Relaxed structures from a DFT study of interstitial B at the C core of the 90° Shockley partial in SiC (F-43m)

They can include metastable forms and reference structures, such as a clean host or a free molecule. Learned potentials proposed many of the starting structures, and made any amorphous part.

The defect in the dipole's cell (BC288Si288, charge +1), relaxed in r2SCAN:
577
Lattice="15.0888 -15.1411 0.0158 16.9147 15.1411 -0.0209 0 0 12.3218" pbc="T T T"
Si 13.84 -9.778 0.008
C 8.439 -7.888 0.013
C 13.822 -7.884 0.007
C 19.137 -7.867 0.006
Si 15.606 -7.256 0.009
Si 20.906 -7.255 0.006
C 15.637 -5.365 0.01
C 20.927 -5.377 0.012
Si 22.702 -4.792 0.03
Si 6.601 -4.696 0.009
Si 12.085 -4.717 0.003
Si 17.42 -4.737 0.012
C 22.753 -2.894 0.034
C 27.867 -2.923 0.004
C 6.526 -2.805 0.005
C 12.186 -2.826 0.004
C 17.513 -2.847 0.014
Si 2.882 -2.195 0.008
Si 14.02 -2.2 0.009
Si 19.294 -2.22 0.022
C 2.624 -0.308 0.03
C 14.276 -0.316 0.01
C 19.501 -0.328 0.016
Si 0.824 0.322 0.001
Si 16.066 0.322 0.005
Si 21.286 0.301 0.044
Si 6.052 0.362 0.016
C 16.266 2.209 0.006
C 21.642 2.163 0.003
C 27.274 2.155 -0.001
C 11.067 2.346 -0.004
Si 18.063 2.846 0.008
Si 12.819 2.897 0.004
C 18.147 4.734 0.005
C 23.541 4.666 0.021
C 12.866 4.763 0.007
Si 25.347 5.326 0.001
Si 14.627 5.376 0.005
Si 19.942 5.36 0.008
C 9.342 7.246 -0.002
C 14.638 7.254 0.004
C 19.965 7.254 0.001
Si 11.108 7.849 0.018
Si 16.402 7.887 -0.002
Si 21.755 7.886 0.003
C 11.09 9.715 0.043
C 16.368 9.773 -0.009
C 21.732 9.787 -0.007
Si 12.841 10.348 0.002
Si 18.132 10.409 -0.011
Si 14.495 12.902 -0.019
Si 10.906 0.501 0.142
Si 23.525 2.74 0.064
Si 24.535 -2.329 0.153
C 25.074 -0.499 0.579
Si 8.808 0.506 1.169
C 26.612 -0.498 1.305
C 13.061 -12.935 1.542
Si 14.823 -12.293 1.548
C 14.741 -10.405 1.547
C 20.032 -10.365 1.532
Si 11.133 -9.804 1.549
Si 16.509 -9.77 1.548
C 11.128 -7.889 1.545
C 16.491 -7.884 1.548
C 21.777 -7.879 1.541
Si 12.928 -7.255 1.548
Si 18.261 -7.251 1.548
C 18.289 -5.368 1.549
C 7.549 -5.3 1.545
Si 9.365 -4.662 1.508
C 9.407 -2.734 1.45
Si 26.98 -2.334 1.544
Si 11.33 -2.153 1.53
C 22.134 -0.381 1.513
Si 30.208 0.313 1.514
C 3.263 2.229 1.532
C 13.64 2.218 1.546
C 18.935 2.206 1.55
C 8.445 2.321 1.468
Si 26.273 2.729 1.545
Si 15.415 2.85 1.549
Si 4.984 2.905 1.517
Si 10.196 2.947 1.528
C 15.492 4.736 1.545
C 26.242 4.663 1.534
C 10.218 4.797 1.54
Si 6.697 5.403 1.51
Si 11.988 5.378 1.546
Si 17.269 5.37 1.545
C 22.666 7.248 1.545
C 17.29 7.26 1.54
Si 13.752 7.869 1.545
Si 19.07 7.893 1.54
C 13.723 9.745 1.544
C 19.044 9.787 1.533
Si 15.472 10.391 1.533
Si 20.824 10.431 1.532
C 15.386 12.276 1.52
Si 17.124 12.929 1.521
C 16.91 14.821 1.519
Si 23.548 -7.295 1.553
Si 7.543 -7.232 1.556
C 12.961 -5.354 1.55
C 23.546 -5.443 1.562
Si 20.061 -4.755 1.553
Si 25.298 -4.842 1.618
Si 14.764 -4.732 1.552
C 20.139 -2.868 1.55
C 3.829 -2.814 1.552
C 14.864 -2.839 1.557
Si 21.91 -2.273 1.567
Si 16.671 -2.205 1.556
Si 5.613 -2.144 1.567
C 5.341 -0.257 1.613
C 11.746 -0.301 1.594
C 16.883 -0.317 1.557
Si 3.488 0.344 1.562
Si 13.486 0.327 1.567
Si 18.677 0.319 1.553
C 24.375 2.1 1.643
Si 20.767 2.826 1.559
C 20.836 4.719 1.55
Si 22.648 5.327 1.564
C 11.992 7.242 1.554
C 25.27 -2.994 1.697
Si 23.904 0.234 1.839
C 9.086 -0.278 2.894
Si 27.429 0.267 2.944
Si 8.598 -2.105 3.022
C 29.299 -0.337 3
Si 7.577 2.949 3.017
C 7.579 4.804 3.045
Si 14.48 12.914 3.047
C 15.721 -12.926 3.086
Si 17.469 -12.285 3.092
C 12.053 -10.422 3.085
C 17.397 -10.401 3.087
Si 13.838 -9.781 3.086
Si 19.151 -9.759 3.083
C 8.441 -7.886 3.093
C 13.823 -7.887 3.086
C 19.132 -7.886 3.086
Si 15.608 -7.256 3.088
Si 20.895 -7.274 3.084
Si 10.236 -7.231 3.083
C 15.643 -5.366 3.089
C 20.903 -5.414 3.09
C 10.254 -5.304 3.071
Si 22.669 -4.847 3.095
Si 12.076 -4.705 3.09
Si 17.427 -4.735 3.09
Si 6.653 -4.638 3.092
C 22.676 -3.019 3.092
C 27.861 -2.908 3.088
C 12.156 -2.807 3.101
C 17.527 -2.847 3.09
C 6.647 -2.671 3.091
Si 2.875 -2.198 3.087
Si 14.01 -2.192 3.1
Si 19.314 -2.221 3.092
C 2.634 -0.307 3.087
C 14.272 -0.308 3.126
C 19.526 -0.332 3.079
Si 0.839 0.324 3.07
Si 10.855 0.346 3.095
Si 16.069 0.326 3.11
Si 21.324 0.274 3.051
C 11.01 2.237 3.063
C 16.271 2.214 3.091
C 21.647 2.16 3.106
C 27.25 2.163 3.052
C 5.822 2.353 3.069
Si 29.042 2.822 3.054
Si 12.783 2.853 3.081
Si 18.068 2.85 3.09
C 12.845 4.733 3.085
C 18.152 4.741 3.086
C 23.543 4.679 3.122
Si 25.351 5.329 3.082
Si 9.342 5.4 3.076
Si 14.616 5.361 3.084
Si 19.948 5.367 3.089
C 14.631 7.242 3.083
C 9.34 7.254 3.084
C 19.975 7.268 3.081
Si 11.111 7.843 3.099
Si 16.398 7.882 3.08
Si 21.77 7.906 3.082
C 11.098 9.697 3.119
C 16.366 9.768 3.073
C 21.764 9.828 3.072
Si 12.837 10.352 3.086
Si 18.13 10.406 3.071
C 18.035 12.294 3.061
Si 24.36 -2.352 3.248
Si 6.016 0.503 3.216
Si 23.527 2.759 3.176
C 23.851 -0.516 3.698
Si 8.105 0.512 4.253
C 22.312 -0.5 4.418
C 26.762 -0.382 4.513
C 13.044 -12.939 4.615
Si 14.815 -12.299 4.624
C 14.737 -10.409 4.627
C 20.03 -10.361 4.632
Si 11.153 -9.779 4.625
Si 16.507 -9.773 4.628
C 11.14 -7.873 4.621
C 16.489 -7.886 4.628
C 21.779 -7.877 4.625
Si 18.259 -7.254 4.626
Si 23.548 -7.283 4.64
Si 7.543 -7.231 4.633
Si 12.936 -7.248 4.625
C 12.97 -5.352 4.624
C 18.287 -5.373 4.629
C 23.547 -5.426 4.646
C 7.549 -5.302 4.631
Si 20.06 -4.765 4.629
Si 9.363 -4.664 4.623
Si 14.772 -4.73 4.629
C 20.137 -2.888 4.631
C 3.812 -2.833 4.621
C 14.88 -2.841 4.631
C 9.399 -2.736 4.621
Si 21.909 -2.327 4.616
Si 26.975 -2.276 4.611
Si 16.69 -2.204 4.632
Si 5.579 -2.145 4.628
C 16.926 -0.317 4.636
Si 3.426 0.336 4.646
Si 18.727 0.319 4.623
Si 30.169 0.309 4.562
C 3.256 2.23 4.622
C 13.627 2.222 4.628
C 18.939 2.208 4.629
C 8.436 2.323 4.552
Si 15.41 2.85 4.627
Si 20.764 2.827 4.628
Si 26.346 2.81 4.624
Si 4.98 2.911 4.621
Si 10.19 2.902 4.602
C 15.488 4.736 4.626
C 20.835 4.724 4.63
C 26.281 4.712 4.615
C 10.214 4.769 4.612
Si 22.643 5.345 4.642
Si 6.699 5.402 4.596
Si 11.983 5.367 4.626
Si 17.268 5.369 4.625
C 11.99 7.231 4.633
C 17.289 7.257 4.621
C 22.663 7.259 4.626
Si 13.751 7.863 4.624
Si 19.069 7.89 4.62
C 13.724 9.737 4.619
C 19.04 9.781 4.612
Si 15.47 10.394 4.61
Si 20.818 10.421 4.611
C 15.381 12.284 4.593
Si 17.121 12.931 4.596
C 16.901 14.824 4.579
Si 25.308 -4.834 4.67
C 25.29 -2.981 4.711
Si 11.287 -2.154 4.655
C 5.168 -0.283 4.682
C 11.561 -0.269 4.701
Si 13.416 0.34 4.658
C 24.561 2.139 4.72
Si 25.017 0.256 4.89
C 7.826 -0.284 5.962
C 27.862 -2.923 6.146
Si 8.318 -2.138 6.094
C 19.631 -0.334 6.121
C 29.376 -0.341 6.115
Si 21.511 0.268 6.065
Si 27.586 0.262 6.055
C 21.687 2.163 6.143
C 5.874 2.258 6.146
Si 29.053 2.831 6.146
Si 7.586 2.936 6.105
C 7.578 4.793 6.131
C 18.038 12.298 6.141
Si 14.486 12.906 6.13
C 15.713 -12.926 6.167
Si 17.462 -12.283 6.171
C 12.057 -10.414 6.167
C 17.397 -10.395 6.169
Si 13.841 -9.777 6.168
Si 19.149 -9.74 6.165
C 8.443 -7.881 6.174
C 13.825 -7.882 6.168
C 19.138 -7.865 6.167
Si 15.609 -7.253 6.169
Si 20.907 -7.252 6.165
Si 10.242 -7.239 6.162
C 15.645 -5.362 6.171
C 20.93 -5.375 6.172
C 10.27 -5.329 6.151
Si 22.703 -4.785 6.185
Si 6.601 -4.695 6.17
Si 12.088 -4.715 6.164
Si 17.432 -4.733 6.17
C 22.762 -2.894 6.189
C 6.526 -2.804 6.166
C 12.189 -2.824 6.165
C 17.538 -2.842 6.172
Si 2.881 -2.195 6.169
Si 14.024 -2.197 6.169
Si 19.336 -2.219 6.163
C 2.623 -0.308 6.191
C 14.28 -0.314 6.171
Si 0.822 0.322 6.16
Si 16.074 0.325 6.161
Si 6.053 0.362 6.178
C 16.269 2.213 6.167
C 27.275 2.156 6.151
C 11.066 2.347 6.158
Si 18.067 2.848 6.163
Si 23.544 2.77 6.199
Si 12.817 2.899 6.166
C 18.149 4.736 6.166
C 23.549 4.686 6.179
C 12.864 4.764 6.169
Si 25.354 5.335 6.158
Si 9.343 5.388 6.151
Si 14.626 5.378 6.167
Si 19.944 5.36 6.167
C 9.34 7.246 6.161
C 14.637 7.255 6.166
C 19.966 7.255 6.163
Si 11.109 7.841 6.173
Si 16.401 7.889 6.16
Si 21.755 7.888 6.164
C 11.093 9.701 6.189
C 16.368 9.774 6.153
C 21.732 9.788 6.155
Si 12.838 10.348 6.154
Si 18.132 10.41 6.151
Si 24.54 -2.337 6.291
Si 10.904 0.502 6.304
C 25.093 -0.519 6.663
Si 8.808 0.507 7.331
C 26.612 -0.504 7.441
C 9.407 -2.733 7.611
C 8.445 2.321 7.63
C 13.058 -12.936 7.7
Si 14.821 -12.294 7.707
C 14.741 -10.404 7.708
C 20.032 -10.363 7.693
Si 11.137 -9.801 7.708
Si 16.509 -9.769 7.709
C 11.131 -7.886 7.706
C 16.494 -7.881 7.709
C 21.777 -7.876 7.703
Si 12.931 -7.253 7.709
Si 23.546 -7.29 7.716
Si 7.545 -7.231 7.716
Si 18.264 -7.248 7.708
C 12.964 -5.352 7.71
C 18.296 -5.363 7.711
C 23.545 -5.434 7.726
C 7.55 -5.299 7.707
Si 9.366 -4.661 7.669
Si 14.768 -4.729 7.71
Si 20.07 -4.748 7.712
C 20.16 -2.858 7.714
C 3.829 -2.814 7.714
C 14.872 -2.837 7.714
Si 21.937 -2.257 7.719
Si 26.992 -2.337 7.687
Si 11.331 -2.152 7.691
Si 16.685 -2.204 7.706
Si 5.613 -2.144 7.728
C 22.2 -0.358 7.687
C 16.917 -0.317 7.694
Si 3.487 0.344 7.723
Si 13.487 0.328 7.725
Si 18.729 0.316 7.662
Si 30.192 0.312 7.66
C 3.263 2.23 7.693
C 13.64 2.22 7.707
C 18.951 2.201 7.697
Si 26.287 2.736 7.694
Si 20.783 2.816 7.693
Si 4.984 2.906 7.678
Si 10.195 2.948 7.689
Si 15.415 2.852 7.707
C 15.492 4.737 7.707
C 20.843 4.712 7.705
C 26.248 4.668 7.692
C 10.218 4.797 7.702
Si 22.652 5.33 7.721
Si 6.697 5.405 7.672
Si 11.988 5.379 7.708
Si 17.27 5.371 7.705
C 11.991 7.242 7.716
C 22.667 7.25 7.707
C 17.29 7.26 7.702
Si 13.75 7.871 7.706
Si 19.07 7.893 7.7
C 13.719 9.748 7.702
C 19.043 9.787 7.694
Si 15.47 10.394 7.691
Si 20.823 10.431 7.694
C 15.381 12.279 7.675
Si 17.12 12.93 7.678
C 16.899 14.821 7.673
Si 25.31 -4.867 7.761
C 25.3 -3.033 7.814
C 5.34 -0.256 7.774
C 11.747 -0.3 7.754
C 24.393 2.12 7.783
Si 24.01 0.267 7.877
C 9.086 -0.278 9.056
Si 27.44 0.261 9.106
C 15.719 -12.925 9.246
C 12.052 -10.424 9.246
C 17.398 -10.399 9.248
Si 13.838 -9.782 9.247
Si 19.153 -9.756 9.244
C 13.823 -7.887 9.247
C 19.136 -7.88 9.248
Si 15.607 -7.256 9.248
Si 20.9 -7.266 9.246
Si 10.236 -7.232 9.243
C 15.642 -5.366 9.249
C 10.254 -5.305 9.232
Si 12.077 -4.705 9.249
Si 17.426 -4.736 9.249
C 27.862 -2.904 9.248
C 17.525 -2.847 9.249
Si 2.873 -2.198 9.247
Si 19.307 -2.227 9.243
Si 8.598 -2.105 9.183
C 2.631 -0.307 9.246
C 19.505 -0.333 9.227
C 29.303 -0.337 9.159
Si 0.833 0.324 9.226
Si 21.26 0.312 9.163
C 11.01 2.237 9.224
C 16.276 2.211 9.245
C 27.248 2.159 9.212
C 5.822 2.354 9.23
Si 18.073 2.844 9.241
Si 29.043 2.819 9.214
Si 12.783 2.854 9.241
Si 7.576 2.95 9.178
C 12.844 4.735 9.247
C 18.154 4.735 9.242
C 7.579 4.806 9.206
Si 25.354 5.327 9.24
Si 9.342 5.401 9.237
Si 14.615 5.362 9.245
Si 19.95 5.362 9.245
C 14.63 7.244 9.245
C 9.34 7.257 9.246
C 19.976 7.264 9.24
Si 16.397 7.882 9.241
Si 21.77 7.904 9.243
C 16.364 9.77 9.233
C 21.763 9.826 9.234
Si 12.837 10.354 9.246
Si 18.128 10.407 9.231
C 18.032 12.295 9.22
Si 14.483 12.915 9.206
Si 17.469 -12.284 9.252
C 8.441 -7.888 9.254
C 20.911 -5.397 9.255
Si 22.678 -4.824 9.262
Si 6.652 -4.639 9.253
C 22.707 -2.961 9.275
C 12.158 -2.807 9.26
C 6.647 -2.671 9.252
Si 24.463 -2.418 9.347
Si 14.013 -2.192 9.256
C 14.281 -0.309 9.277
Si 10.856 0.346 9.256
Si 16.081 0.324 9.253
C 21.644 2.162 9.27
Si 23.534 2.756 9.323
C 23.545 4.672 9.282
Si 11.112 7.843 9.262
C 11.098 9.698 9.282
Si 6.016 0.503 9.376
C 24.387 -0.534 9.545
B 23.208 -0.395 10.288
Si 8.105 0.512 10.414
C 26.862 -0.381 10.732
Si 30.174 0.308 10.725
C 8.436 2.323 10.713
C 16.903 14.824 10.74
C 13.043 -12.941 10.778
Si 14.815 -12.3 10.786
C 14.736 -10.41 10.788
C 20.031 -10.36 10.793
Si 11.154 -9.781 10.787
Si 16.506 -9.774 10.789
C 11.138 -7.876 10.782
C 16.487 -7.888 10.789
C 21.78 -7.873 10.786
Si 18.256 -7.257 10.788
Si 23.55 -7.28 10.8
Si 7.542 -7.235 10.795
Si 12.934 -7.25 10.786
C 12.967 -5.354 10.785
C 18.278 -5.377 10.792
C 23.551 -5.417 10.809
C 7.548 -5.305 10.792
Si 20.046 -4.775 10.795
Si 25.315 -4.832 10.841
Si 9.362 -4.665 10.784
Si 14.768 -4.732 10.789
C 20.101 -2.899 10.8
C 3.811 -2.833 10.781
C 14.874 -2.843 10.79
C 9.399 -2.737 10.781
Si 21.858 -2.374 10.817
Si 27.003 -2.28 10.792
Si 11.288 -2.155 10.815
Si 16.679 -2.207 10.79
Si 5.578 -2.145 10.788
C 21.912 -0.466 10.805
C 5.166 -0.283 10.842
C 16.908 -0.321 10.79
Si 3.424 0.336 10.805
Si 13.421 0.339 10.814
Si 18.691 0.32 10.788
C 3.256 2.23 10.782
C 13.629 2.22 10.786
C 18.931 2.205 10.788
Si 15.413 2.846 10.784
Si 20.75 2.829 10.797
Si 26.357 2.814 10.785
Si 4.98 2.912 10.782
Si 10.191 2.902 10.762
C 15.49 4.733 10.785
C 20.832 4.721 10.79
C 26.278 4.708 10.778
C 10.215 4.769 10.772
Si 22.642 5.336 10.805
Si 6.7 5.404 10.757
Si 11.983 5.369 10.789
Si 17.269 5.366 10.783
C 11.989 7.235 10.798
C 17.289 7.255 10.78
C 22.663 7.252 10.787
Si 13.751 7.865 10.786
Si 19.069 7.888 10.779
C 13.722 9.74 10.782
C 19.039 9.78 10.771
Si 15.47 10.395 10.772
Si 20.817 10.421 10.772
C 15.38 12.285 10.756
Si 17.122 12.931 10.758
C 25.304 -2.969 10.883
C 11.565 -0.27 10.859
C 24.557 2.119 10.884
Si 25.172 0.299 11.115
C 7.826 -0.284 12.122
C 15.713 -12.927 12.329
Si 17.462 -12.284 12.332
C 12.056 -10.415 12.329
C 17.396 -10.396 12.33
Si 19.149 -9.742 12.326
Si 10.239 -7.243 12.324
C 10.268 -5.332 12.312
Si 8.318 -2.138 12.255
C 29.409 -0.343 12.296
Si 27.64 0.264 12.267
C 5.874 2.258 12.306
Si 29.056 2.833 12.311
Si 7.587 2.936 12.265
C 7.579 4.793 12.291
Si 9.344 5.388 12.311
C 18.038 12.298 12.302
